Calculated properties

According to PET-MAD-S 1.6 (machine-learned potential), Ba3TiMoO8 (space group No. 160) has a V/N of 16.9 Å^3/atom. At the r²SCAN level, the (11-20) facet of alpha-sodium aluminate (7.2 Å thin film) shows an E_vac − E_VBM of 5.09 eV. At the GGA-PBEsol level, the (11-20) facet of TiV3Al2C2 (space group No. 156) (5.8 Å thin film) shows a mean nearest-neighbor separation of 2.123 Å, a slab thickness d between the centres of the outermost atoms of 4.476 Å and a smallest interatomic separation of 1.894 Å. According to HSE03, H4FeO2Cl2 (space group No. 12) (remark: doubtful) has a calculated max. energy gap near EF of 3.623 eV. According to GGA-PBEsol, a B-on-C substitution (B_C) in MgCNi3 (space group No. 221) (1 out of 8) has a substitution energy E_sub of -0.44 eV. At the HSEsol level, a nanosheet of WSSe shows a calculated max. energy gap near EF of 2.431 eV and a calculated HOMO-LUMO energy gap ΔEHL of 2.431 eV. According to GGA-PBE, Hf2Zr3TiC2N4 (space group Amm2) has a density of 8.802 g cm⁻³, a mean nearest-neighbor separation of 2.251 Å, a cell length a of 4.568 Å, a b-axis length of 4.570 Å, a c-axis lattice parameter of 13.71 Å and an avg. distance from Zr to its 6 NNs of 2.296 Å. At the GGA-PBE level, Zn substituting for Al in Ga3AlP2As2 (space group P1) (1 in 4) shows a substitution energy E_sub of 1.16 eV. According to SCAN, the (11-20) facet of BeGeAs2 (space group No. 160) (5.7 Å thin film) has a N(E) within ~0.2 eV of EF of 0.251 states/eV per atom. According to PBE+D4, a thin (11-20)-oriented layer of KCaCO3F (slab thickness of about 8 Å) has an E_vac − E_VBM of 5.74 eV. At the r2SCAN+rVV10 level, the (11-20) surface of AgBiS2 (space group R-3m) (8.0 Å film) (remark: doubtful: it includes the strain energy of another functional's geometry) shows a surface energy per unit area of 0.68 J/m2. At the r²SCAN level, a neutral Mg vacancy in MgAl2O4 spinel (space group Fd-3m) (28-atom cell) shows a calculated max. energy gap near EF of 4.873 eV and a calculated HOMO-LUMO energy gap ΔEHL of 0.404 eV. According to r2SCAN+D3(BJ), a nanosheet of In4TeSe2S (space group No. 8) (layer number N = 1) has a mean nearest-neighbor separation of 2.629 Å, a vertical distance between the top and bottom atoms of 5.561 Å, a cell length a of 4.058 Å and a b-axis length of 6.999 Å. At the AM05 level, the (100) surface of InScO3 (space group C2/m) (11.5 Å film) shows an E_vac − E_VBM of 6.09 eV. According to r2SCAN+D4, a Cu-on-Li substitution (Cu_Li) in NaTl-type lithium aluminide (1 out of 16) has a substitution energy E_sub of 0.59 eV. According to r²SCAN, the (11-20) surface of TaMoCN (space group P-6m2) (9.0 Å film) has a N(E) within ~0.2 eV of EF of 0.484 states/eV per atom. According to r2SCAN+rVV10, W2TeSSe2 (space group No. 6) (remark: doubtful) has a conduction-band effective mass of 0.56 m₀. At the optB88-vdW level, a nanosheet of BiInSe2Te (space group No. 160) (3-layer slab) (remark: doubtful) shows an E_vac − E_VBM of 5.59 eV. According to rSCAN, a neutral H self-interstitial (H_i) in tetragonal hafnium dihydride (in the hydrogen-rich limit, using a cell of 48 atoms) (remark: doubtful: it includes the strain energy of another functional's geometry) has a defect formation energy of 0.61 eV. According to GGA-PBE, the (110) facet of Cs2Au2Br3Cl3 (space group No. 42) (12.0 Å thin film) (remark: doubtful: the k-mesh, or the interpolation on it, may be too coarse) has an E_vac − E_VBM of 6.36 eV. At the GGA-PBE level, N substituting for O (site 1 of 3) in GeSi2O6 (space group C2) (16.7% N) shows a cell length a of 8.850 Å, a b-axis length of 5.071 Å, a c-axis lattice parameter of 5.604 Å, an average distance from the impurity site to the 2 nearest atoms of 1.780 Å and a volume change per atom of 2.370 %. According to PBEsol+D3, the (110) facet of tiemannite (mercury selenide) (6.5 Å thin film) (remark: doubtful: it includes the strain energy of another functional's geometry) has a surface energy per unit area of 0.37 J/m2. According to GGA-PBE, In4AlP2As3 (space group No. 160) has a V/N of 27.1 Å^3/atom. According to LDA, a Bi-on-Se substitution (Bi_Se) (site 4 of 4) in InGa3Se4 (space group No. 156) (1 out of 16) (remark: doubtful: it includes the strain energy of another functional's geometry) has a substitution energy E_sub of 1.92 eV.